Relaxed structures from a DFT study of these cases, among others:
- the reaction HCl(g) → HCl(surface, split or whole) on hydroxylated bixbyite Y2O3(111), with 3.1 bridging OH per nm², after adsorbing 0.5 HCl per nm²
- the removal of one surface atom as H2O(g) on hydroxylated bixbyite Y2O3(111), with 3.1 bridging OH per nm², after adsorbing 0.5 HCl per nm²
- the reaction HCl(g) → HCl(surface, split or whole) on hydroxylated bixbyite Y2O3(111), with 3.1 bridging OH per nm², after adsorbing 1.0 HCl per nm²
- the removal of one surface atom as H2O(g) on hydroxylated bixbyite Y2O3(111), with 3.1 bridging OH per nm², after adsorbing 1.0 HCl per nm²
- the reaction HCl(g) → HCl(surface, split or whole) on hydroxylated bixbyite Y2O3(111), with 3.1 bridging OH per nm², after adsorbing 2.1 HCl per nm²
- the removal of one surface atom as YCl3(g) on hydroxylated bixbyite Y2O3(111), with 3.1 bridging OH per nm², after adsorbing 2.1 HCl per nm²
- the removal of one surface atom as H2O(g) on hydroxylated bixbyite Y2O3(111), with 3.1 bridging OH per nm², after adsorbing 2.1 HCl per nm²
- the reaction HCl(g) → HCl(surface, split or whole) on hydroxylated bixbyite Y2O3(111), with 3.1 bridging OH per nm², after adsorbing 3.1 HCl per nm²

They can include metastable forms and reference structures, such as a clean host or a free molecule. Learned potentials proposed many of the starting structures, and made any amorphous part.

The surface at one coverage (Cl6H18O78Y48), relaxed in r2SCAN+rVV10 with the first 49 atoms held:
150
Lattice="14.9658 0 0 -7.4829 12.9608 0 0 0 30" pbc="T T F"
H -1.825 3.313 2.002
H 5.525 9.718 2.001
H -3.696 12.884 2
H 0.259 6.599 2.153
H -1.896 9.438 2.152
H 1.63 9.884 2.155
O -1.912 3.443 2.949
O 5.454 9.577 2.948
O -3.539 12.894 2.947
O 0.044 6.606 3.089
O -1.782 9.615 3.089
O 1.737 9.692 3.09
O 3.625 6.319 3.573
O -3.821 6.657 3.573
O 0.195 12.936 3.573
O 10.947 0.073 3.771
O 9.253 3.141 3.771
O 2.074 3.438 3.77
O 5.58 3.372 3.772
O 7.615 6.438 3.772
O 9.425 9.44 3.77
Y -1.958 5.545 4.085
Y 3.656 8.487 4.086
Y -1.699 11.879 4.085
Y 3.739 2.058 4.239
Y 7.326 2.067 4.162
Y 11.31 2.204 4.24
Y 9.509 5.306 4.162
Y 5.612 5.577 4.162
Y 7.398 8.688 4.24
Y 1.765 5.472 4.426
Y -0.001 8.637 4.361
Y -3.624 8.691 4.426
Y 1.857 11.748 4.427
Y 0.221 2.395 4.503
Y -5.519 11.567 4.505
Y 5.295 11.95 4.504
O 1.839 0.818 4.775
O 13.335 1.179 4.775
O 7.274 10.954 4.776
O 5.481 0.798 5.087
O 11.531 4.343 5.086
O -0.263 4.528 5.118
O 5.435 7.81 5.087
O 3.69 10.464 5.118
O -3.429 10.92 5.118
O -1.657 7.545 5.301
O 1.773 7.75 5.301
O -0.12 10.617 5.302
O 7.553 2.308 6.318
O 5.684 5.269 6.318
O 9.173 5.42 6.335
O 11.065 1.916 6.473
O 3.609 2.424 6.468
O 7.764 8.613 6.459
O 2.053 5.164 6.621
O -4.045 8.628 6.622
O 2.032 12.127 6.628
O 0.253 2.151 6.737
O -5.752 11.646 6.742
O 5.483 12.085 6.76
Y 2.103 0.93 7.067
Y 13.1 1.357 7.085
Y 7.247 10.665 7.085
Y 5.811 7.422 7.192
Y 5.626 1.3 7.284
Y 11.002 4.204 7.292
Y 0.04 4.36 7.298
Y -3.725 10.75 7.331
Y 3.693 10.781 7.313
Y 9.149 1.233 7.423
Y 3.979 4.408 7.44
Y 7.465 4.339 7.526
Y 1.909 7.327 7.493
Y 9.337 7.324 7.457
Y -2.078 7.654 7.474
Y 0.186 10.927 7.487
O -1.921 3.481 7.891
O -0.12 6.538 7.933
O -1.749 9.816 7.942
O -3.532 12.896 7.903
O 5.456 9.482 7.987
O 1.897 9.56 7.97
O 7.328 0.033 8.08
O 11.291 6.289 8.091
O 3.91 6.62 8.17
O 5.681 3.254 8.271
O 9.25 3.293 8.26
O 7.418 6.477 8.318
O 13.05 0.974 9.438
O 1.732 1.18 9.38
O 7.538 10.951 9.377
O 0.201 4.211 9.564
O -3.886 10.699 9.642
O 3.755 10.996 9.605
O 9.544 0.981 9.684
O 3.542 4.209 9.689
O -1.859 7.6 9.739
O 9.429 7.743 9.711
O 5.583 1.035 9.848
O 1.833 7.517 9.816
O 0.04 10.789 9.803
O 11.22 4.209 9.855
O 7.445 4.363 10.002
Y 3.665 0.014 10.111
Y -1.824 3.249 10.09
Y 5.706 9.889 10.124
Y -0.038 6.401 10.238
Y 0.009 0.027 10.297
Y 7.516 0.019 10.317
Y -3.682 6.43 10.328
O 5.528 7.512 10.251
Y -1.919 9.712 10.256
Y 1.895 9.76 10.261
Y 5.606 3.121 10.428
Y 9.324 3.268 10.418
Y 3.568 6.327 10.357
Y 7.648 6.513 10.447
Y 1.827 3.16 10.6
Y 3.772 12.929 10.579
Y -5.515 9.733 10.806
H 5.557 7.665 11.213
O -1.742 5.303 11.405
O -5.673 12.126 11.417
O -0.077 2.077 11.511
O 7.377 8.796 11.465
O 5.766 11.895 11.501
O 3.587 2.028 11.561
O 7.569 2.043 11.573
O 1.751 5.296 11.616
O 9.455 5.529 11.606
O -3.627 8.593 11.56
O 1.938 11.877 11.584
Cl -0.007 8.584 12.1
Cl 3.768 8.925 12.136
Cl -2.022 11.863 12.074
Cl 11.44 2.136 12.253
Cl 5.377 5.262 12.296
H -0.385 2.041 12.422
H -1.733 5.234 12.363
H 7.516 8.989 12.407
H 5.839 11.672 12.435
H -5.599 11.936 12.366
H 3.729 1.753 12.471
H 7.564 1.978 12.531
H 1.787 5.538 12.546
H -3.627 8.725 12.516
H 1.82 11.673 12.517
H 9.468 5.555 12.567
Cl -5.666 9.936 13.523

The surface at one coverage (Cl8H20O78Y48), relaxed in r2SCAN+rVV10 with the first 49 atoms held:
154
Lattice="14.9658 0 0 -7.4829 12.9608 0 0 0 30" pbc="T T F"
H -1.825 3.313 2.002
H 5.525 9.718 2.001
H -3.696 12.884 2
H 0.259 6.599 2.153
H -1.896 9.438 2.152
H 1.63 9.884 2.155
O -1.912 3.443 2.949
O 5.454 9.577 2.948
O -3.539 12.894 2.947
O 0.044 6.606 3.089
O -1.782 9.615 3.089
O 1.737 9.692 3.09
O 3.625 6.319 3.573
O -3.821 6.657 3.573
O 0.195 12.936 3.573
O 10.947 0.073 3.771
O 9.253 3.141 3.771
O 2.074 3.438 3.77
O 5.58 3.372 3.772
O 7.615 6.438 3.772
O 9.425 9.44 3.77
Y -1.958 5.545 4.085
Y 3.656 8.487 4.086
Y -1.699 11.879 4.085
Y 3.739 2.058 4.239
Y 7.326 2.067 4.162
Y 11.31 2.204 4.24
Y 9.509 5.306 4.162
Y 5.612 5.577 4.162
Y 7.398 8.688 4.24
Y 1.765 5.472 4.426
Y -0.001 8.637 4.361
Y -3.624 8.691 4.426
Y 1.857 11.748 4.427
Y 0.221 2.395 4.503
Y -5.519 11.567 4.505
Y 5.295 11.95 4.504
O 1.839 0.818 4.775
O 13.335 1.179 4.775
O 7.274 10.954 4.776
O 5.481 0.798 5.087
O 11.531 4.343 5.086
O -0.263 4.528 5.118
O 5.435 7.81 5.087
O 3.69 10.464 5.118
O -3.429 10.92 5.118
O -1.657 7.545 5.301
O 1.773 7.75 5.301
O -0.12 10.617 5.302
O 7.544 2.316 6.311
O 5.668 5.274 6.322
O 9.169 5.427 6.334
O 11.07 1.917 6.469
O 3.602 2.431 6.476
O 7.762 8.61 6.463
O 2.057 5.182 6.629
O -4.052 8.63 6.63
O 2.04 12.132 6.616
O 0.257 2.151 6.735
O -5.754 11.637 6.755
O 5.493 12.078 6.756
Y 2.102 0.938 7.088
Y 13.106 1.359 7.084
Y 7.246 10.659 7.076
Y 5.813 7.419 7.191
Y 5.622 1.306 7.289
Y 11.006 4.195 7.293
Y 0.057 4.355 7.317
Y -3.7 10.762 7.308
Y 3.691 10.787 7.301
Y 9.148 1.238 7.404
Y 7.456 4.332 7.516
Y 3.966 4.414 7.477
Y 1.909 7.331 7.499
Y 9.329 7.315 7.465
Y -2.088 7.656 7.486
Y 0.197 10.934 7.469
O -1.908 3.484 7.882
O -0.137 6.549 7.949
O -1.736 9.819 7.933
O -3.532 12.892 7.902
O 5.452 9.488 7.997
O 1.902 9.57 7.951
O 7.335 0.033 8.052
O 11.279 6.287 8.101
O 9.244 3.289 8.241
O 3.929 6.646 8.196
O 5.67 3.263 8.27
O 7.409 6.466 8.333
O 13.054 0.939 9.4
O 1.737 1.149 9.404
O 7.584 10.85 9.424
O 0.235 4.213 9.577
O -3.862 10.682 9.628
O 3.746 11.003 9.593
O 9.542 0.978 9.658
O 3.547 4.243 9.739
O 9.388 7.761 9.741
O 5.598 1.035 9.79
O 11.213 4.176 9.807
O 1.837 7.544 9.788
O -1.915 7.642 9.778
O 0.045 10.801 9.776
O 7.451 4.331 9.979
Y 3.675 0.04 10.121
Y -1.801 3.25 10.088
Y 5.628 9.923 10.128
Y -0.04 6.409 10.244
Y -1.867 9.754 10.241
Y 1.888 9.764 10.248
Y 7.52 0.032 10.295
Y 0.01 0.054 10.318
Y 11.296 6.336 10.331
O 5.632 7.597 10.346
Y 5.587 3.106 10.428
Y 9.331 3.231 10.406
Y 3.581 6.37 10.378
Y 7.644 6.415 10.467
Y -5.603 9.832 10.559
Y 3.771 12.949 10.572
Y 1.822 3.221 10.789
O -1.773 5.288 11.326
H 5.586 7.688 11.315
O -0.179 2.05 11.414
O -5.654 12.016 11.418
O 3.672 1.981 11.49
O 5.736 11.901 11.466
O 7.561 2.034 11.558
O 1.762 5.444 11.565
O 9.459 5.453 11.58
O 1.934 11.883 11.561
Cl -1.969 11.896 12.045
Cl 0.013 8.622 12.081
Cl 3.723 8.922 12.117
Cl 11.386 2.138 12.222
Cl -3.736 8.631 12.186
H -1.552 5.235 12.28
Cl 5.448 5.284 12.269
Cl 7.442 8.959 12.262
H -0.26 2.093 12.375
H 5.889 11.716 12.399
H -5.768 12.233 12.362
H 3.606 1.926 12.451
H 7.554 1.959 12.517
H 1.763 5.452 12.528
H 9.538 5.531 12.536
H 1.811 11.691 12.496
Cl 1.667 3.097 13.637
O 0.72 0.124 13.698
H 1.064 1.032 13.837
O -0.801 5.134 13.884
H -0.045 4.524 13.963
H -0.516 5.965 14.277
H -6.809 12.692 14.574
